Calculated properties

Q: What does G0W0 from r2SCAN + r2SCAN relaxation energies give for niobium replacing aluminum (Nb_Al) in ordered Sc0.125Al0.875N (#8) (ordered alloy, Wyckoff position 2a, coordinated by 4 N at an average distance of 1.91 Å) (remark: less sure for a partly filled d or f shell; the host's gap may be too narrow; not converged with the cell's size; not checked against measurements)?
A: The (2+/1+) level relative to the valence band maximum is 3.09 eV.

Task: estimate the G0W0@ωB97X-D3(BJ)//ωB97X-D3(BJ) result for gaseous SO2Cl (name: chlorodioxosulfur) (remark: not checked against measurements).
Answer: binding energy of the occupied level numbered 7 from the HOMO, degenerate sets counted once 14.2 eV, binding energy of the occupied level numbered 8 from the HOMO, degenerate sets counted once 14.4 eV, binding energy of the occupied level numbered 9 from the HOMO, degenerate sets counted once 16.8 eV, binding energy of the occupied level numbered 10 from the HOMO, degenerate sets counted once 16.9 eV, binding energy of the occupied level numbered 11 from the HOMO, degenerate sets counted once 17.3 eV and binding energy of the occupied level numbered 12 from the HOMO, degenerate sets counted once 17.6 eV

Q: What does LAK on r2SCAN geometries give for a hydroxyl's H at interstitial H (charge -1; with two electrons trapped on metals) in amorphous InGaZnO4 (cooled at 270 K/ps) (remark: such values missed their lab check, which had only other elements; a learned potential made the glass; some sites may ionize in a larger cell; some sites aren't minima in HSE06; most sites include a lasting rearrangement of the glass; most sites are probably less stable than at charge +1)?
A: The arithmetic mean of the ²H C_Q magnitudes at the 6 sites where the O carrying the H is bound to 2 In and 1 Zn is 0.223 MHz and the arithmetic mean of the ²H C_Q magnitudes at the 5 sites where the O carrying the H is bound to 1 In and 2 Zn is 0.262 MHz.

Q: What does HISS give for Si on Ga's site with added H near the interface of Al2O3 on GaN(0001) (3.5 Å from the Al2O3/Ga-face GaN(0001) interface (interface 1), on the GaN side) (remark: one site in one model; the passivant doesn't stay bonded at the defect; its depth differs with its charge; the same calculation in HSE06 missed its lab check)?
A: The (+2/0) charge transition level above the VBM of GaN is 3.07 eV.

Task: estimate the DFT-r2SCAN result for niobium replacing gallium (Nb_Ga) in gallium monophosphide (GaP) (ground-state structure at each charge state q) (remark: not checked against measurements).
Answer: lowest principal value of the defect elastic dipole, q = +1, Fermi energy at the valence-band maximum (expansion positive) 4.3 eV, P_2 (principal elastic dipole components ordered P_1 ≤ P_2 ≤ P_3, positive = expansive), q = +1, E_F = E_VBM 4.3 eV and maximum eigenvalue of the elastic dipole tensor P_ij for q = +1 and E_F = E_VBM (positive = expansive) 6.1 eV

Q: What does RPBE//r2SCAN+rVV10 give for the removal of one surface atom as InCl(g) on initially bare In0.5Ga0.5As(110), after adsorbing 5.5 Cl per nm² (1.46 nm² cell) (remark: not checked against measurements; a rebuilt layer, which a real surface needn't reach; an upper bound; the alloy is an ordered stand-in)?
A: The energy cost of removal at the easiest site found, with any ligands abstracted from the surface is 1.08 eV.

Task: estimate the DFT-PBEsol result for randomly placed Ru atoms on Al sites in ruthenium monoaluminide (RuAl) (#221) (starting from ferromagnetic order, with defects on 6% of aluminum positions, or 2.8 out of 100 sites in the crystal).
Answer: root mean square deviation (RMSD) of atomic positions from the lattice sites 0.03 Å and largest principal strain against the perfect crystal at equal volume, in any cell, uncertain by up to 2 points 0.1 %

Task: estimate the rev-vdW-DF2 result for the band of the skeletal bend at C bonded to three C and Pt (mixed with the skeletal bend at CH bonded to two C, Ir and Pt; Ir-C stretch of CH2 bonded to C and Ir; the 2nd highest in wavenumber of 3 such; one mode per cell) at the reacting site after the step Pt(MeCp)Me3 → C9H15Pt* + H* (Pt(MeCp)Me3 dissociates at a C-H bond of the ring's methyl) on clean Ir(111) surface (simulation cell of 1.0 nm²) (remark: such values missed their lab check in r2SCAN+rVV10; the product may have lower forms).
Answer: harm. freq. 563 cm⁻¹

Task: estimate the HSE06 ΔSCF on r2SCAN+rVV10 geometries result for a surface O atom (bonded to 2 Al, and to Ga of the adsorbate; level with the adsorbate-free surface's top heavy atom; one of 2 alike) beside the adsorbed product of the step O-H* + O-GaEt2* → (O)2GaEt* + C2H6 (earlier: GaEt3 binds at O-H and loses Et as C2H6) on hydroxylated α-Al2O3(0001) termination with 15.3 μ-OH/nm² (areal coverage of 0.73 per square nanometer) (remark: its lab check passed, but had no case like this; the product may have lower forms).
Answer: O 1s binding energy (referenced to the vacuum level of the adsorbate-free surface, calibrated to one measured line) 533.77 eV and binding energy offset of the oxygen 1s photoemission peak from the substrate's own peak -0.39 eV

Q: What does DFT-HSE06 give for interstitial Rh in β-Si3N4 (P63/m) (charge 0, spin 1/2, about C1 symmetry, nucleus: N with 3 Si at 1.75 to 1.76 Å and 1 Rh at 2.41 Å, 2.41 Å from the atom with the most spin)?
A: The ¹⁴N isotropic hyperfine coupling constant is 17.4 MHz, the ¹⁴N dipolar HFCC A_dip (A∥ = A_iso + 2A_dip) is 3.23 MHz, the quadrupolar coupling constant C_Q for nitrogen-14 is -1.56 MHz, the EFG asymmetry parameter η is 0.24, the net spin within the atom's Voronoi cell is 0.059 electrons and the l = 0 projected spin population in the atom's PAW sphere is 0.006 electrons.

Q: What does B2GP-PLYP-D3(BJ)//ωB97X-D3(BJ) give for the gas-phase dissociative ionization e⁻ + TeH(OtBu) → TeH + OtBu⁺ (rearranged) + 2 e⁻ (remark: not checked against measurements)?
A: The thermochemical threshold E_th(0 K) is 7.94 eV.

Q: What does PBEsol ΔSCF on r2SCAN+rVV10 geometries give for a C atom (in C2H6Ga; bonded to 3 H and Ga; one of 2 alike) of the adsorbed product of the step O-H* + GaMe3 → O-GaMe2* + CH4 on (001)-oriented anatase TiO2 after surface hydroxylation (4.7 × 10¹⁴ terminal OH groups/cm²) (areal coverage of 0.78 per square nanometer) (remark: not checked against measurements; the real surface's full reconstruction is left out; the product may have lower forms)?
A: The chemical shift ΔE_b of the C 1s core level relative to C with 3 H and one Ga as bonded neighbours in an isolated Ga(CH3)3 molecule is -0.96 eV.

Q: What does LC-ωPBE-D3(BJ)/SMD//B3LYP-D4 give for NH4⁺-assisted Si–Ge cleavage by aqueous HF2⁻ in the Si(GeH3)3-GeH3 model of SiGe (adduct-free direct pathway, 1 M etchant as a preformed complex, 3 added explicit waters) (remark: this method missed its lab check)?
A: The reactant-complex free energy at 25 °C, referenced to the free reactants is 22.0 kJ/mol, the free energy of TS1 with respect to the isolated reactants at 25 °C (Si–F bond forming, Si–Ge bond breaking, hydrogen transfer) is 130.9 kJ/mol, the intermediate free energy referenced to the free reactants (bond broken, entering group bonded to the centre, 25 °C) is 120.2 kJ/mol, the TS2 free energy referenced to the free reactants (H-transfer step, T = 25 °C) is 121.5 kJ/mol and the Gibbs energy ΔG of the post-reactive complex relative to the reactants at infinite separation (25 °C) is 6.2 kJ/mol.

Q: What does DFT-r2SCAN give for an In atom (bonded to 6 O; 3.29 Å from the defect) at an O vacancy (charge +2; the missing O was bonded to 3 In and 1 Zn; nearest metals Zn at 2.0 Å, In at 2.4 Å, In at 2.5 Å, In at 2.6 Å and In at 3.3 Å) in amorphous ternary oxide containing indium and zinc in a mole ratio of 2 to 1 (remark: such values missed their lab check, which had only other elements; a learned potential made the glass)?
A: The ¹¹⁵In C_Q is -95 MHz and the EFG asymmetry parameter η is 0.63.

Q: What does rev-vdW-DF2//r2SCAN+rVV10 give for the reaction MoOCl4 → MoOCl3* + Cl* (dissociative adsorption) on bare Pt(111) (1.07 nm² cell) (remark: not checked against measurements; its electronic state is in doubt; the path was followed in a higher electronic state)?
A: The energy of reaction, from isolated reactants to product is -2.17 eV.

Task: estimate the DFT-PBEsol result for B1 CaO with 2 substitutional Zn on the Ca sublattice per 16-formula-unit supercell (one quasi-random cell, stress-free, space group Fmm2, pseudocubic axes a ≤ b ≤ c) (remark: the same calculation in r2SCAN+rVV10 missed its lab check; functionals disagree on whether it's polar; the cell is polar, so this may be a frozen ferroelectric's response).
Answer: wavenumber of the soft transverse optical phonon polarised along a 53 cm⁻¹, soft TO mode frequency for E ∥ b 39 cm⁻¹, c-axis soft-mode frequency 39 cm⁻¹, fraction of the a-axis ionic permittivity due to the soft mode 0.19, Δε_soft/ε_ion along b 0.56 and relative contribution of the soft mode to the lattice dielectric constant along c 0.56